First-principles data

formula  system  theory  shortest bond from adsorbate Ru to surface Ru [Å]
atomic Ru adsorbed on Ru(0001) precovered with 9.8 NH per nm²  1.02 nm² cell  rev-vdW-DF2  2.38